Calculated properties

Calculations on an unsupported (110) nanosheet comprising 6 cationic layers of t-Hf0.5Zr0.5O2 (P42/nmc) (indices based on a 3.6 × 3.6 × 5.2 Å unit cell, alternating Hf/Zr layers, 1 extra O (peroxo) per 26 Å² on each side) with one-shot HSE06 on r2SCAN+rVV10 orbitals and geometries (remark: not checked against measurements; the bare film is only metastable; it may have no barrier to the lower form; only metastable) yield an energy change from the bare film (per O added as a peroxide, taking up O2, negative if favorable) of 0.026 eV and a change in ionisation energy from the bare film (from the bulk band edge, mean of both faces) of -0.20 eV.